Computed values

Crystal & Symmetry & Case & Theory & Theoretical band gap [eV] \\
\hline
Pb3ZnSTe3 & R3m, #160 & - & TPSSh & 1.3 \\
Ba2SrPbS4 & P2/m & - & HSE06 & 3.0 \\
C5H11NO2 & P21/c, #14 & - & r2SCAN+D3(BJ)-ATM & 6.3 \\
calcium dihydride & Fm-3m, #225 & -0.5% biaxial strain in the (001) plane & r2SCAN0 & 2.0 \\
Sc4RhCu2In & R-3m, #166 & at 16 GPa & PBEsol & 0.0 \\
KVS2O8 & C2/m & - & sX-LDA & 3.8 \\
BaAlCuS3 & Cmcm, #63 & - & HSE06 & 1.7 \\
C3S8 & P-1, #2 & - & rev-vdW-DF2 & 1.4 \\